compound; symmetry; case; theory; calculated E_g [eV]; expt.
TiCoNiAl; F-43m; -; DFT-PBEsol; 0.00; -
Mg2SiO4; P-3m1, #164; -; hybrid DFT (HSE06); 6.67; Mg2SiO4 (forsterite, Pnma): band gap = 8.7 eV (300 K, normal-incidence specular reflectance)
KHTe; P1; -; hybrid DFT (HSE06); 0.93; -
Ag2TlInI4; P2/m, #10; -; r2SCAN50; 4.33; -
Ca2MgNSb; P4/mmm; on the lattice of Ca2MgNBi; vdW-DF; 0.00; -
In3Al2P4As; R3m, #160; -; DFT-PBEsol; 1.08; -
ilmenite-type ZnSiO3; -; -; DD-RSH-CAM; 7.90; -
TiNbSi3C5; P3m1; -; hybrid DFT (HSE06); 0.00; -
ZrS2; C2/m, #12; -; GW (G₀W₀@r2SCAN); 1.88; ZrS2 (P-3m1): band gap = 1.7 eV
Al2In2PAs3; C2/m, #12; +2.4% biaxial strain in the (001) plane; hybrid DFT (HSE06); 0.00; -
CsNa2SbSe4; I-42m, #121; -; r2SCAN+SOC; 1.94; -
B2NP; P-4m2, #115; -3% biaxial strain in the (110) plane; hybrid DFT (HSE06); 1.84; -